Calculated properties

1. α-cristobalite SiO2(101) with a single-silanol density of 4.9 nm⁻², band of the antisymmetric Si-O stretch of O bonded to two Si (one mode per cell) at the reacting site after the step O-H* + SiH3(NiPr2) → O-SiH3* + HNiPr2, in-plane cell area of 1.6 nm²: rev-vdW-DF2 (remark: another conformer than in r2SCAN+rVV10; the product may have lower forms) mean length of the stretching bonds 1.638 Å